Computed values

crystal & symmetry & theory & remark & ΔE$_{mix}$ vs. Fd-3m CuAl$_{2}$O$_{4}$ and Fd-3m CuGa$_{2}$O$_{4}$ [meV/atom] \\
\hline
Cu2Al3GaO8 & R-3m & r²SCAN & doubtful: the cells may differ in a second way, such as a distortion that only some of them made, so their differences needn't come from the stated change & -4.037 \\